First-principles data

When F interstitial at the 1/2⟨111⟩ 71° mixed dislocation in cubic Ta (space group Im-3m, #229) (b = 1/2⟨111⟩, line direction ⟨111⟩, slip plane (110), defect spacing of 8.5 Å along the line) is calculated with DFT-PBEsol, the d_NN(F) at the dislocation core is 2.14 Å, the Löwdin Q(F), core site is -0.34 e, the core-centre distance of the minimum-energy site is 2.0 Å and the percentage excess in Voronoi volume at its preferred site in the pristine core is 6.5 %.